DFT results

DD-PBE0 on HSE06 geometries predicts that P on C's site next to Ti on Si's site in 4H-SiC [P63mc] (4H polytype, charge 0, spin 1/2, on the quasi-cubic site of C and the quasi-cubic site of Si, about Cs symmetry, nucleus: Si with 4 C at 1.84 to 1.94 Å, 2.69 Å from the atom with the most spin, mean of 2 alike) (remark: not fully relaxed) has an atomic spin population (Voronoi partitioning) of 0.024 electrons. HSE06//r2SCAN+rVV10 gives the removal of one surface atom as SiCl4(g) on a-SiO2 with free OH groups (restructured, HCl uptake of 4.1 molecules nm⁻²) (lateral cell area of 1.45 nm²) (remark: not checked against measurements; a rebuilt layer, which a real surface needn't reach; an upper bound; one patch of a glass that a learned potential made) an E_rem, lowest value among the sites found, any ligands sourced from the surface of 0.70 eV. rev-vdW-DF2 predicts that solid Pb(C11H21Si2)2 (C11H21Si2 has SMILES C[Si](C)(C)c1cc[c-]([Si](C)(C)C)c1) (molecular crystal, space group P21/c, 4 formula units per primitive cell) has a mean Pb-C bond length of 2.781 Å, a closest approach of carbon and hydrogen atoms in different molecules of 2.60 Å, a smallest intermolecular H–H separation of 2.26 Å and a smallest intermolecular C–C separation of 3.41 Å. RPBE//rev-vdW-DF2 predicts that the reaction Ir(hfac)(CO)2(g) + (CH3)2NNH2(g) → Ir(s) + 2 CF3CHO(g) + CH3NCH2(g) + HCN(g) + 2 CO(g) + 1/2 H2(g) (hfac: hexafluoroacetylacetonate) (remark: this method missed its lab check, putting depositions too far uphill) has a reaction energy (electronic) of 3.10 eV, a Gibbs free energy change at 200 °C for gaseous reactants and products each at 1 bar of -0.99 eV, a Gibbs free energy change at 300 °C for gaseous reactants and products each at 1 bar of -1.73 eV and a Gibbs free energy change at 400 °C for gaseous reactants and products each at 1 bar of -2.48 eV. r2SCAN on HSE06 geometries predicts that gallium-site silicon neighboring gallium-site iron in GaN (charge +1, spin 5/2, about C1 symmetry, nucleus: Ga with 4 N at 1.94 to 1.96 Å, 3.18 Å from the atom with the most spin) has a nuclear quadrupole coupling constant (NQCC) of gallium-69 of 5.62 MHz and an atomic spin population (Voronoi partitioning) of 0.010 electrons. ωB97X-D3(BJ) predicts that a ligand-exchange intermediate for HfCl4(g) + BBr3(g) → HfBrCl3(g) + BBr2Cl(g) (2S+1 = 1, both reactant-side and product-side bonds present) has a length of the Hf–Cl bond that is cleaved in the reaction of 2.69 Å, a Mayer bond order for the hafnium–chlorine bond that undergoes cleavage in the reaction of 0.42, a length of the B–Br bond that is cleaved in the reaction of 2.05 Å, a Mayer bond order for the boron–bromine bond that undergoes cleavage in the reaction of 0.94, a r_Hf–Br (bond formed during the reaction) of 2.79 Å and a MBO of the Hf–Br bond that forms in the reaction of 0.46. rev-vdW-DF2 gives solid Gd(thd)3(bipy) (molecular crystal, space group P-1, 2 formula units per primitive cell, hypothetical packing copied from the Dy analogue) (remark: this method missed its lab check on differences between like compounds; melting and decomposition are ignored; this method overstates metal-organics' vapor pressures, on average over tenfold; this functional's sublimation energies depend on the pseudopotentials) a log10(p_vap/Pa) at 25 °C of -12.7, a log10(p_vap/Pa) at 200 °C of 0.4, a log10(p_vap/Pa) at 250 °C of 2.6, a log10(p_vap/Pa) at 300 °C of 4.3 and a temperature at which the vapour pressure of the solid reaches 1 Torr of 512 K. r2SCAN+rVV10 predicts that the band of the umbrella of GeH3 bonded to Si (2 modes per cell) at the reacting site after the step Ge2H6(g) → GeH3* + GeH3* (at an adatom and the nearest rest atom (bare Si and bare Si)) on clean Si(111)-2 × 2 bearing adatoms (lateral cell size 1.5 nm²) (remark: not checked against measurements; the product may have lower forms) has an IR band intensity per simulation cell (electric field along the surface normal) of 210 km/mol.